TiN(100) with 2 O substituted for each N at 8.4 per nm², from the bare surface, recoil ejection of TiO from the surface, 12.57 eV recoil along the outward surface normal applied to TiO as a unit, bridging ligands included, 1 Ti-N, 3 Ti-O and 2 O-Ti surface bonds, Ti 2.55 Å beneath the topmost atom, 0.71 nm² supercell, T = 0 K, single MD trajectory by r2SCAN molecular dynamics -> vertical displacement of TiO at 99.55 fs 3.54 angstrom, vertical displacement of TiO at 127.61 fs 4.05 angstrom, vertical displacement of TiO at 155.68 fs 4.51 angstrom, vertical displacement of TiO at 189.37 fs 5.03 angstrom